DFT results

## Nd1 O1 P1 Zn1 in R-3m
r2SCAN meta-GGA results
remark: no self-trapped carrier was found
E_ST (hole): 0.00 eV

## C1 Hf2 N4 in P-3m1, anion: N
r²SCAN+rVV10 results
hydrolysis energy (forming NH3): -1.46 eV per H₂O

## Pd5 Sn2(100) in Pnma
r2SCAN meta-GGA results
work function: 4.45 eV

## Cd3 Gd1(10-10) in P63/mmc
r2SCAN meta-GGA results
γ_surf: 0.77 J m-2

## Sr3Ni4Cu2P6 in Immm
r2SCAN meta-GGA results
modulus of rigidity: 48 GPa
Young's modulus E: 122 GPa

## Mg4 Mn5 O18 Te3(01-1) in P-1
r2SCAN meta-GGA results
remark: may be polar
γ_surf: 0.88 J m-2

## Al4 In1 Rh5 in P4/mmm
r2SCAN meta-GGA results
RMS Fermi velocity v_F,rms: 6.66 10⁵ m/s
plasma frequency ω_p along a: 4.66 eV
unscreened plasma frequency along b: 4.66 eV
plasma energy along the c direction: 4.51 eV

## As1 Cd1 Pb1 Sb1 in Cc
r²SCAN+rVV10 results
E_form: 0.02 eV/atom

## Dy1 N2 Ta1(014) in Pnma
r2SCAN meta-GGA results
γ_surf: 2.05 J m-2

## Ga1 Lu1 O4 Zn1 in R3m
r2SCAN meta-GGA results
bulk modulus B: 175 GPa

## Li1 Rh1 Si1 in P4/nmm
r2SCAN meta-GGA results
net magnetization: 0.00 Bohr magnetons per atom

## Pd1 Sb2(210) in Pa-3
r2SCAN meta-GGA results
γ_surf: 0.81 J m-2

## CoNiSi4 in P4/mmm, interstitial F
r2SCAN meta-GGA results
remark: with the framework broken
E_bind (single F interstitial): -0.32 eV

## La4 O8 Pt1(131) in Cmmm
r²SCAN+U+rVV10 results
VBM depth below vacuum: 5.40 eV

## O8 Sr3 V2 in R-3m
r²SCAN+rVV10 results
E_form: -3.19 eV/atom

## As1 Ca1 Co1 H1(102) in P4/nmm
r2SCAN meta-GGA results
work function: 3.57 eV

## Ga8 Nb7 O32 Sb1(203) in Cm
r2SCAN meta-GGA results
γ_surf: 0.83 J m-2

## rhombohedral BaCeO3 in R-3c
HSE06+D3 results
net magnetization: 0.00 Bohr magnetons per atom

## SrMg8Zn4 in I4/mmm, (211) surface
r2SCAN meta-GGA results
γ_surf: 0.86 J m-2

## O3 Si1 Sn1 in P2/c
r2SCAN meta-GGA results
density ρ: 4.35 g/cm^3
E_compound − E_competing phases: 38 meV atom⁻¹
cohesive energy of the solid: 5.63 eV/atom

## O12 P2 S1 Sc1 Ta1 in Cc
r2SCAN meta-GGA results
net magnetization: 0.00 Bohr magnetons per atom

## Sc10 Sn3 Te3 in P-62m
r2SCAN meta-GGA results
net magnetization: 0.21 Bohr magnetons per atom

## B3 Ru2 in P63/mmc
r2SCAN meta-GGA results
net magnetization: 0.00 Bohr magnetons per atom

## B1 La1 N2 in P-1
HSE06 hybrid DFT results
calculated smallest direct band-gap energy E_g,dir: 3.41 eV